Calculated properties

1. Rb$_{3}$CuI$_{2}$ (No. 71), (001) in-plane biaxial strain of +1%: r2SCAN meta-GGA lowest ω$_{opt}$(Γ) (< 0 if imaginary) 35.90 cm^-1
2. Y$_{6}$N$_{3}$S$_{2}$O (No. 12): r2SCAN meta-GGA lowest ω$_{opt}$(Γ) (< 0 if imaginary) 115.4 cm^-1
3. ordered Mg$_{0.4}$Cd$_{0.4}$Zn$_{0.2}$Te (No. 160), sheared by +2.25% between the [0001] and [1-100] axes: DFT (PBEsol) lowest ω$_{opt}$(Γ) (< 0 if imaginary) 19.68 cm^-1
4. fluorite-type NiSi$_{2}$, sheared by +2.25% between the [110] and [001] axes: DFT-LDA lowest ω$_{opt}$(Γ) (< 0 if imaginary) 304.2 cm^-1
5. BC8 Si: modified Tersoff (force field) lowest ω$_{opt}$(Γ) (< 0 if imaginary) 112.8 cm^-1
6. Mg$_{4}$SnSe$_{5}$ (No. 71): DFT (PBEsol) lowest ω$_{opt}$(Γ) (< 0 if imaginary) 63.64 cm^-1
7. ordered HfS$_{1.25}$Se$_{0.75}$ (No. 6): r2SCAN+rVV10 lowest ω$_{opt}$(Γ) (< 0 if imaginary) 21.56 cm^-1
8. Cd$_{3}$S$_{2}$Se (No. 71), pressurized to 1 GPa: CHGNet 0.3.0 (machine-learned potential) lowest ω$_{opt}$(Γ) (< 0 if imaginary) -54.91 cm^-1
9. ordered MgLaLiSi$_{1.5}$Ge$_{0.5}$ (No. 5): PET-MAD-S 1.6 (machine-learned potential) lowest ω$_{opt}$(Γ) (< 0 if imaginary) 76.42 cm^-1
10. V$_{2}$Pd (No. 129): DFT (PBEsol) lowest ω$_{opt}$(Γ) (< 0 if imaginary) 89.27 cm^-1, basal-plane ρ$_{e}$-ph at 300 K 17.63 μΩ·cm, ρ$_{ph}$(300 K) along c 52.43 μΩ·cm, λ 0.489, electronic MFP λ$_{e}$ (T = 300 K) 5.130 nm
11. orthorhombic CuGeO3 (Pmma), -1.5% uniaxial strain along [010], other dimensions held: CHGNet 0.3.0+D3(BJ) (machine-learned potential) (remark: not the ground state) lowest ω$_{opt}$(Γ) (< 0 if imaginary) 39.78 cm^-1
12. RuAu$_{3}$ (No. 65), cell parameters taken from RuRh$_{3}$: PET-MAD-S 1.6 (machine-learned potential) lowest ω$_{opt}$(Γ) (< 0 if imaginary) 109.1 cm^-1
13. TlAl$_{3}$P$_{4}$ (No. 156): r2SCAN meta-GGA lowest ω$_{opt}$(Γ) (< 0 if imaginary) 48.52 cm^-1
14. Ti2WIn (P4/mmm): HSE06 hybrid DFT lowest ω$_{opt}$(Γ) (< 0 if imaginary) 122.2 cm^-1
15. AgTeF$_{6}$ (No. 225): HISS lowest ω$_{opt}$(Γ) (< 0 if imaginary) 35.01 cm^-1
16. CsKSe (P42/mmc): HSE06 hybrid DFT lowest ω$_{opt}$(Γ) (< 0 if imaginary) 42.95 cm^-1